Simulation summary

ZnAgAsO4 (I-4) / DFT (PBEsol) (remark: without LO-TO splitting) / highest optical phonon frequency at Γ 791 cm⁻¹
wurtzite gallium mononitride (P63mc) / HISS / theoretical E_gap 4.05 eV [experiment: band gap 3.39 eV (2H, 300 K)]